Calculated properties

K2Zn(NH2)4 (P-1) was studied in r²SCAN, where its atomic volume equals 11.2 Å3/atom. trigonal Rh2In3 (P-3m1, trigonal) was studied in r²SCAN, where its atomic volume equals 19.2 Å3/atom. rhombohedral Sc4NiIr2Zn (R-3m, rhombohedral) was studied in r²SCAN, where its atomic volume equals 16.8 Å3/atom. Sc4PTe3 (Cmmm) was studied in r²SCAN, where its atomic volume equals 23.8 Å3/atom. Within r2SCAN+U, cubic Cs2UBr6 (Fm-3m, cubic) is found to have an atomic volume of 39.3 Å3/atom. rhombohedral KSmSeS (R3m, rhombohedral) was studied in r2SCAN+rVV10, where its atomic volume equals 28.1 Å3/atom. Within r²SCAN, tetragonal Ni2CuAgN (P4/mmm, tetragonal) is found to have an atomic volume of 11.2 Å3/atom. Within r²SCAN, CeTm3S6 (P21/m) is found to have an atomic volume of 23.0 Å3/atom.